r2SCAN+D3(BJ) run on Bi2S3 [P21/c] finished: average of the 3 shortest interatomic distances from the Bi site = 2.701 Å
hybrid DFT (HSE06) run on Fr3CuAg2Bi2 [No. 12] finished: average of the 3 shortest interatomic distances from the Bi site = 2.731 Å